Calculations on an ordered monolayer of the carboxylic acid C19H38O2 (R-COOH → RCOO* + ½ H2, R = octadecyl) on bare TiN(100) (3.2 molecules per nm², 2 per cell) with rev-vdW-DF2 (remark: this kind of calculation missed its lab check) yield a monolayer thickness (from the uncoated surface's top atom to the molecules', not counting H) of 15.7 Å.
Calculations on an ordered monolayer of the phosphonic acid C4H11O3P (R-PO(OH)2 → RPO3H* + ½ H2, R = butyl) on bare tetragonal W2N(001), of the β-Mo2N type (3.64 molecules per nm², 2 per cell) with rev-vdW-DF2 (remark: this kind of calculation missed its lab check) yield a monolayer thickness (from the uncoated surface's top atom to the molecules', not counting H) of 6.8 Å.
With rev-vdW-DF2, we obtain for an ordered monolayer of the carboxylic acid C7H5F9O2 (R-COOH → RCOO* + H*, R = 1H,1H,2H,2H-perfluorohexyl, H* on a surface anion) on bare monoclinic HfO2(-111) (3.44 molecules per nm², 3 per cell) (remark: this kind of calculation missed its lab check) a monolayer thickness (from the uncoated surface's top atom to the molecules', not counting H) of 8.6 Å.
With rev-vdW-DF2, we obtain for an ordered monolayer of the thiol C6H6S (R-SH → RS* + H*, R = phenyl, H* on a surface anion) on bare wurtzite ZnO(10-10) (2.98 molecules per nm², 1 per cell) (remark: this kind of calculation missed its lab check) a monolayer thickness (from the uncoated surface's top atom to the molecules', not counting H) of 4.4 Å.
Calculations on an ordered monolayer of the phosphonic acid C8H19O3P (R-PO(OH)2 → RPO3* + H2, R = octyl) on pristine RuAl(110) (molecular coverage 3.99 nm⁻², 1 per periodic cell) with rev-vdW-DF2 (remark: this kind of calculation missed its lab check; r2SCAN+rVV10's magnetism here may be an artefact) yield a monolayer thickness (from the uncoated surface's top atom to the molecules', not counting H) of 10.2 Å.
Calculations on an ordered monolayer of the thiol C12H10S (R-SH → RS* + H*, R = biphenyl-4-yl, H* on a surface anion) on unpassivated (110) face of rutile-structured TiO2 (molecular coverage 3.49 nm⁻², 2 per periodic cell) with rev-vdW-DF2 (remark: this kind of calculation missed its lab check; sensitive to the slab's thickness) yield a monolayer thickness (from the uncoated surface's top atom to the molecules', not counting H) of 7.6 Å.
With rev-vdW-DF2, we obtain for an ordered monolayer of the carboxylic acid C13H26O2 (R-COOH → RCOO* + ½ H2, R = dodecyl) on pristine ZrN(100) (molecular coverage 3.18 nm⁻², 1 per periodic cell) (remark: this kind of calculation missed its lab check) a monolayer thickness (from the uncoated surface's top atom to the molecules', not counting H) of 12.0 Å.
Calculations on an ordered monolayer of the alcohol C8H18O (R-OH → RO* + H*, R = octyl, H* on a surface anion) on bare monoclinic ZrO2(001) (3.73 molecules per nm², 1 per cell) with rev-vdW-DF2 (remark: this kind of calculation missed its lab check) yield a monolayer thickness (from the uncoated surface's top atom to the molecules', not counting H) of 7.5 Å.
Calculations on an ordered monolayer of the alcohol C10H5F17O (R-OH → RO* + H*, R = 1H,1H,2H,2H-perfluorodecyl, H* on a surface anion) on unpassivated (110) face of rutile-structured GeO2 (molecular coverage 3.74 nm⁻², 2 per periodic cell) with rev-vdW-DF2 (remark: this kind of calculation missed its lab check; sensitive to the slab's thickness; protons moved, so the layer isn't quite the equation's product) yield a monolayer thickness (from the uncoated surface's top atom to the molecules', not counting H) of 13.1 Å.
Calculations on an ordered monolayer of the alcohol C8H18O (R-OH → RO* + ½ H2, R = octyl) on pristine NiAl(110) (molecular coverage 4.33 nm⁻², 1 per periodic cell) with rev-vdW-DF2 (remark: this kind of calculation missed its lab check) yield a monolayer thickness (from the uncoated surface's top atom to the molecules', not counting H) of 9.2 Å.
With rev-vdW-DF2, we obtain for an ordered monolayer of the carboxylic acid C5H10O2 (R-COOH → RCOO* + ½ H2, R = butyl) on pristine Cu(110) (molecular coverage 3.72 nm⁻², 1 per periodic cell) (remark: this kind of calculation missed its lab check) a monolayer thickness (from the uncoated surface's top atom to the molecules', not counting H) of 6.0 Å.
With rev-vdW-DF2, we obtain for an ordered monolayer of the phosphonic acid C6H7O3P (R-PO(OH)2 → RPO3H* + ½ H2, R = phenyl) on bare Nb(110) (3.72 molecules per nm², 2 per cell) (remark: this kind of calculation missed its lab check; a ring has leant over, and binds through its carbons; a proton has passed between the heads, so the equation gives their average form) a monolayer thickness (from the uncoated surface's top atom to the molecules', not counting H) of 5.3 Å.
Calculations on an ordered monolayer of the amine C4H11N (R-NH2 → RNH2*, R = butyl) on pristine Ag(111) (molecular coverage 5.56 nm⁻², 2 per periodic cell) with rev-vdW-DF2 (remark: this kind of calculation missed its lab check; not every molecule is bonded to the surface) yield a monolayer thickness (from the uncoated surface's top atom to the molecules', not counting H) of 7.5 Å.
With rev-vdW-DF2, we obtain for an ordered monolayer of the phosphonic acid C11H25O4P (R-PO(OH)2 → RPO3H* + ½ H2, R = 11-hydroxyundecyl) on bare Ir(111) (3.93 molecules per nm², 1 per cell) (remark: this kind of calculation missed its lab check) a monolayer thickness (from the uncoated surface's top atom to the molecules', not counting H) of 13.3 Å.
Calculations on an ordered monolayer of the thiol C11H25NS (R-SH → RS* + H*, R = 11-aminoundecyl, H* on a surface anion) on clean monoclinic WO3(001) (molecular coverage 3.69 nm⁻², 2 per periodic cell) with rev-vdW-DF2 (remark: this kind of calculation missed its lab check; protons moved, so the layer isn't quite the equation's product) yield a monolayer thickness (from the uncoated surface's top atom to the molecules', not counting H) of 10.5 Å.
With rev-vdW-DF2, we obtain for an ordered monolayer of the phosphonic acid C10H6F17O3P (R-PO(OH)2 → RPO3H* + H*, R = 1H,1H,2H,2H-perfluorodecyl, H* on a surface anion) on bare tetragonal SrTiO3(001), TiO2-ended (molecular coverage 1.65 nm⁻², 1 per periodic cell) (remark: this kind of calculation missed its lab check) a monolayer thickness (from the uncoated surface's top atom to the molecules', not counting H) of 8.8 Å.